First-principles data

When an AgSbO3/LaAl0.75Sc0.25O3 heterostructure on a (001) LaAl0.75Sc0.25O3 substrate is calculated with a dielectric-dependent hybrid+SOC, the VBM of AgSbO3 relative to LaAl0.75Sc0.25O3 is 0.696 eV, the theoretical bandgap of AgSbO3 is 1.108 eV and the theoretical bandgap of LaAl0.75Sc0.25O3 is 5.934 eV.

When TiGe2(111) on top of As2Te3(001) is calculated with r2SCAN+rVV10 (remark: this method failed a lab check: work of separation), the work of separation W_sep is 0.61 J m-2.

We ran r2SCAN+rVV10 on CuTe(001) on top of Mo2N(100) and found that its work of separation W_sep is 1.37 J m-2, its closest atomic contact across the interface is 2.69 angstrom and its work function difference (CuTe minus Mo2N) is 0.67 eV.

We ran HSE06 on Cl_i at the TiSi(001)/Si(111) interface (sheet concentration of 1.95×10¹⁴ atoms/cm²) (remark: another sort of site lies lower; the contact is strongly strained; a lone dopant may differ; an idealized interface; the same calculation in r2SCAN failed its lab check) and found that its dopant segregation energy (interface minus Si bulk) is -0.95 eV, its E_seg (relative to bulk TiSi) is -2.00 eV and its energy to move the dopant from the silicon interior to the TiSi interior is 1.05 eV.

When the Nb3Au2/H-terminated diamond(100) metal-semiconductor junction is calculated with r²SCAN, the γ_int is 1.52 J m-2.

When O_i at the NiSi(100)/Si(111) interface (sheet concentration of 1.3×10¹⁴ atoms/cm²) is calculated with HSE06 (remark: another sort of site lies lower; an idealized interface; the same calculation in r2SCAN failed its lab check), the change in electron barrier height upon doping is 0.00 eV.

When P-4m2 Si3Ge(210) [diamond structure (310)] on I4mm Pb2ZrTiO6(100) [perovskite (110)] is calculated with r2SCAN+rVV10 with HSE06 band edges, the VBM of Si3Ge relative to Pb2ZrTiO6 is 3.16 eV.

We ran r2SCAN+rVV10 on Na2S(111) on top of AlF3(0001) and found that its work of separation W_sep is 0.99 J m-2, its closest atomic contact across the interface is 2.20 angstrom and its interface dipole potential step ΔV is -2.44 eV.

We ran r²SCAN on an IrW/amorphous HfO2 stack (remark: a learned potential made the glass; this method failed a lab check: effective work function on HfO₂) and found that its WF_eff is 4.249 eV.

We ran r2SCAN+rVV10 with HSE06 band edges on Cmce LaOS(110) on P-3m1 La2O3(01-11) and found that its VBM of LaOS relative to La2O3 is 2.03 eV and its CBM of LaOS relative to La2O3 is -0.73 eV.

We ran r2SCAN+rVV10 on Mg(0001) on Ta-ended Ta2N(10−11) (ε-Fe2N structure) and found that its work of separation W_sep is 2.92 J m-2, its W_adh (upper limit 2 × metal surface energy) is 1.33 J m-2, its wetting angle θ is 0 degrees and its interfacial distance is 1.56 angstrom.

When AlB2-type YSi2(10-10) on top of monoclinic Al2O3(100) is calculated with r2SCAN+rVV10 (remark: this method failed a lab check: work of separation), the work of separation W_sep is 0.35 J m-2.

When P63/mmc WS2(0001) on R-3m RbLaS2(0001) is calculated with r2SCAN+rVV10 with HSE06 band edges, the VBM of WS2 relative to RbLaS2 is -0.76 eV and the CBM of WS2 relative to RbLaS2 is -2.69 eV.

When P6/mmm LaCu2(10-11) on R-3m NaInS2(10-14) is calculated with r2SCAN+rVV10 (remark: this method failed a lab check: work of separation), the work of separation W_sep is 1.40 J m-2.

When SrTl(110) on top of Co2MnSi(110) is calculated with r2SCAN+rVV10, the work of separation W_sep is 2.40 J m-2, the closest atomic contact across the interface is 2.73 angstrom and the work function difference (SrTl minus Co2MnSi) is -1.66 eV.

We ran r2SCAN with HSE06 band edges on a Cu3Be/amorphous SiO2 stack (remark: a learned potential made the glass; doubtful) and found that its p-type barrier height is 5.168 eV.

We ran HSE06 on interfacial boron impurity on silicon lattice sites, WSi2(110) on Si(001) (sheet concentration of 1.12×10¹⁴ atoms/cm²) (remark: an idealized interface; the same calculation in r2SCAN failed its lab check) and found that its site energy w.r.t. the main interface site (substitutional, bulk-like Si) is 1.35 eV, its substitutional impurity energy in the third atomic plane of silicon, referenced to the principal interface site is 0.67 eV, its total energy with the impurity replacing Si in the first atomic layer of Si minus that with it at the main interface site is 0.00 eV and its energy difference ΔE (Si site in the bulk-like region of WSi2 minus main interfacial site) is 1.79 eV.

We ran r2SCAN+rVV10 with HSE06 band edges on Cu3AsS4(110) on BaHBr(001) and found that its VBM of Cu3AsS4 relative to BaHBr is 0.94 eV and its CBM of Cu3AsS4 relative to BaHBr is -2.17 eV.

When Pnma PtGe(011) on P-3m1 TiS2(0001) is calculated with r2SCAN+rVV10, the closest atomic contact across the interface is 2.32 angstrom and the interface dipole potential step ΔV is -1.05 eV.

We ran r²SCAN on Y in place of Ti at the interface of TiSi(111) on Si(001) (1.12×10¹⁴ per cm²) (remark: an idealized interface; this method failed its lab check) and found that its E_seg (relative to bulk TiSi) is -1.52 eV and its change in electron barrier height upon doping is 0.01 eV.

When Fd-3m MgAl2O4(100) on Fm-3m Au(100) is calculated with r2SCAN+rVV10 (remark: this method missed its lab check), the normal component of the film's electronic dielectric tensor is 2.94.

When NbIr(110) on top of CaCd2Sb2(0001) is calculated with r2SCAN+rVV10 (remark: this method failed a lab check: work of separation), the work of separation W_sep is 2.25 J m-2.

When the Sn/ZnSe(001) metal-semiconductor junction is calculated with r2SCAN with HSE06 band edges (remark: this method failed a lab check: a barrier's change between two contacts on one III–V crystal; this method failed a lab check: a barrier's change between two nitrides or other such compounds on Si or Ge), the n-type barrier height is 0.86 eV and the p-type barrier height is 1.43 eV.

We ran r2SCAN+rVV10 on AuZn(110) on top of HfSe3(001) and found that its closest atomic contact across the interface is 2.55 angstrom and its interface dipole potential step ΔV is -0.09 eV.

We ran r2SCAN with HSE06 band edges on the NiP/GaAs(100) metal-semiconductor junction (remark: this method failed its lab check) and found that its n-type barrier height is 0.74 eV and its p-type barrier height is 0.48 eV.

When the amorphous NbTbO4–GaN interface is calculated with r2SCAN with hybrid band edges (remark: a learned potential made the glass; 4f levels left out), the valence-edge offset (barrier for holes) is 1.337 eV.

When a MoS2/Cu2WS4 heterobilayer is calculated with r2SCAN+rVV10 with HSE06 band edges, the CBM of MoS2 relative to Cu2WS4 is -0.289 eV.

We ran r²SCAN on crystalline NbAlN2 on amorphous ZrO2 with 7 O/nm² between them (remark: a learned potential made the glass) and found that its vacuum WF of the gate electrode with the dielectric removed is 5.960 eV.

When In4Se3(010) on Cs2PbCl6(110) is calculated with r2SCAN+rVV10 with HSE06 band edges, the VBM of In4Se3 relative to Cs2PbCl6 is 2.26 eV and the CBM of In4Se3 relative to Cs2PbCl6 is 0.46 eV.

We ran r2SCAN+rVV10 on P63/mmc VP(10-10) on P213 RhSi(110) and found that its work of separation W_sep is 2.36 J m-2, its closest atomic contact across the interface is 2.25 angstrom and its work function difference (VP minus RhSi) is -0.16 eV.

When Li solute in W at 700 K is calculated with r²SCAN, the ΔG_seg (bulk → GB) is -0.750 eV, the lowest site segregation energy ΔE_seg is -1.139 eV and the solute misfit volume is -2.946 Å³.

When Pb(001) deposited on Ca-terminated CaZrO3(010) is calculated with r2SCAN+rVV10 (remark: this method failed a lab check: a work of adhesion's change between two substrates), the work of separation W_sep is 0.55 J m-2, the W_adh (upper limit 2 × metal surface energy) is 0.55 J m-2 and the wetting angle θ is 80 degrees.